With RPBE//rev-vdW-DF2, we obtain for NO adsorbed on Si-terminated tetragonal WSi2(112) (periodic surface cell of 1.24 square nanometres) (remark: not checked against measurements; the surface itself rearranges) a coverage-averaged adsorption energy at 3.2/nm², per adsorbate, negative when stable of -2.04 eV and a coverage-averaged adsorption energy at 4.8/nm², per adsorbate, negative when stable of -2.02 eV.
Calculations on C6H6 adlayer on the Mo(321) surface (periodic surface cell of 1.11 square nanometres) with rev-vdW-DF2 (remark: not checked against measurements) yield a coverage-averaged adsorption energy at 0.9/nm², per adsorbate, negative when stable of -2.47 eV, a coverage-averaged adsorption energy at 1.8/nm², per adsorbate, negative when stable of -2.44 eV, a coverage-averaged adsorption energy at 2.7/nm², per adsorbate, negative when stable of -1.99 eV and a coverage-averaged adsorption energy at 3.6/nm², per adsorbate, negative when stable of -1.45 eV.
Calculations on PF3 adlayer on the Pt(111) surface (periodic surface cell of 1.29 square nanometres) with optB88-vdW//rev-vdW-DF2 yield a coverage-averaged adsorption energy at 5.4/nm², per adsorbate, negative when stable of -1.53 eV.
With r2SCAN+rVV10//rev-vdW-DF2, we obtain for an adlayer of dmbd on Ru/Si-terminated CsCl-type RuSi(110) (0.97 nm² cell, dmbd: 2,3-dimethylbutadiene) (remark: not checked against measurements) a coverage-averaged adsorption energy at 1.0/nm², per adsorbate, negative when stable of -1.64 eV, a coverage-averaged adsorption energy at 2.1/nm², per adsorbate, negative when stable of -1.19 eV and a coverage-averaged adsorption energy at 3.1/nm², per adsorbate, negative when stable of -0.80 eV.
Calculations on an adlayer of CH3 on Hf/N-terminated HfN(100) (1.03 nm² cell) with rev-vdW-DF2 (remark: not checked against measurements) yield a coverage-averaged adsorption energy at 9.7/nm², per adsorbate, negative when stable of -2.06 eV and a coverage-averaged adsorption energy at 10.7/nm², per adsorbate, negative when stable of -1.87 eV.
With r2SCAN+rVV10//rev-vdW-DF2, we obtain for CO adlayer on the Rh(111) surface (periodic surface cell of 1.01 square nanometres) (remark: the slab's lower magnetic state isn't used) a coverage-averaged adsorption energy at 12.9/nm², per adsorbate, negative when stable of -1.98 eV and a coverage-averaged adsorption energy at 15.9/nm², per adsorbate, negative when stable of -1.61 eV.
With optB88-vdW//rev-vdW-DF2, we obtain for NH3 adlayer on the Ru(10-15) surface (periodic surface cell of 1.35 square nanometres) a coverage-averaged adsorption energy at 0.7/nm², per adsorbate, negative when stable of -1.33 eV, a coverage-averaged adsorption energy at 3.0/nm², per adsorbate, negative when stable of -1.14 eV, a coverage-averaged adsorption energy at 4.4/nm², per adsorbate, negative when stable of -1.02 eV and a coverage-averaged adsorption energy at 5.9/nm², per adsorbate, negative when stable of -0.93 eV.
With rev-vdW-DF2, we obtain for AlF adlayer on the W(110) surface (periodic surface cell of 1.14 square nanometres) (remark: not checked against measurements) a coverage-averaged adsorption energy at 0.9/nm², per adsorbate, negative when stable of -2.65 eV, a coverage-averaged adsorption energy at 7.0/nm², per adsorbate, negative when stable of -3.06 eV, a coverage-averaged adsorption energy at 8.8/nm², per adsorbate, negative when stable of -3.01 eV, a coverage-averaged adsorption energy at 10.5/nm², per adsorbate, negative when stable of -3.00 eV, a coverage-averaged adsorption energy at 11.4/nm², per adsorbate, negative when stable of -2.97 eV and a coverage-averaged adsorption energy at 12.3/nm², per adsorbate, negative when stable of -2.93 eV.